Compound  Space group  Theory  Density of states within about 0.2 eV of the Fermi level [states/eV per atom]  Shear modulus (Hill average) [GPa]  Young's modulus (Hill average) [GPa]  Elastic constant C11 [GPa]  Elastic constant C12 [GPa]  Elastic constant C13 [GPa]
Zr4NbC4  I4/m, No. 87  GGA-PBEsol  0.463  134.4  330.7  408.1  87.40  111.0